Calculated properties

[r²SCAN with semicore states] amorphous oxide of In and Zn in the atomic ratio 1:5, O atom (bonded to 2 In and 3 Zn at 2.05 to 2.44 Å), no defects, quench #5 (remark: such values missed their lab check; a learned potential made the glass): ¹⁷O quadrupolar coupling constant C_Q = -1.31 MHz
[binary-encounter-Bethe (BEB) theory on G0W0 levels//ωB97X-D3(BJ)] gaseous PHMe2, name: dimethylphosphine (remark: not checked against measurements): ionization rate constant Kiz for Maxwellian electrons at Te = 2 eV = 3.5e-16 m³/s, ionization rate constant Kiz for Maxwellian electrons at Te = 3 eV = 2.6e-15 m³/s, ionization rate constant Kiz for Maxwellian electrons at Te = 5 eV = 1.6e-14 m³/s, ionization rate constant Kiz for Maxwellian electrons at Te = 10 eV = 8e-14 m³/s
[rev-vdW-DF2//r²SCAN+rVV10] fluorinated (-111) facet of m-HfO2 carrying 18.3 F per square nanometre, reaction HfBr2* + 2 F* → Hf vacancy + HfF2Br2(g) at a top Hf atom (originally bonded to 6 F; already out on the surface, 6.3 Å from its lattice site), surface: rebuilt, cell area: 1.31 nm² (remark: not checked against measurements; the surface has many rebuilt forms, and lower ones may exist; the surface is metastable, as it has a lower form): desorption energy (E_des) of the etch product = 2.16 eV
[r²SCAN+rVV10] α-cristobalite SiO2(101) with 4.9 single silanols per nm², gain peak (mostly the O-H stretch of weakly hydrogen-bonded OH bonded to Si) in the infrared difference spectrum (after less before, reacting groups only, field normal to the surface, 20 cm-1 line width) of the step O-H* + Ir(MeCp)(chd) → O-Ir(chd)* + MeCpH (chd = 1,3-cyclohexadiene), 1.6 nm² cell (remark: not checked against measurements; the product may have lower forms): ΔIIR gained per cell (equal-height single line) = 2.7 km/mol